Calculated properties

ZnInGaO4 [R3m], Pb on Zn's site / r2SCAN with HSE06 band edges / no-phonon line energy for hole trapping by the defect in charge state +1 1.91 eV / dFC (hole capture, initial charge state +1) 0.84 eV / average phonon energy for hole capture in charge state +1 59 meV / HR factor S, lower limit (h⁺ capture, charge state +1) 14.2 / classical activation energy for non-radiative capture of a hole by the defect with charge +1 0.34 eV / emission FWHM at 300 K for hole capture in charge state +1 0.58 eV
(101)-oriented α-cristobalite SiO2 with a single-silanol surface concentration of 4.9 × 10¹⁴ cm⁻², Cl atom (in AlClH2N; bonded to Al) of the adsorbed product of the step O-AlCl2* + NH3 → O-AlCl(NH2)* + HCl (earlier: AlCl3 monomer binds at O-H and loses Cl as HCl), surface coverage 0.61 nm⁻² / r2SCAN+rVV10 (remark: the product may have lower forms) / d_Cl-Al 2.14 Å / Δz above the uppermost heavy atom of the adsorbate-free surface 2.1 Å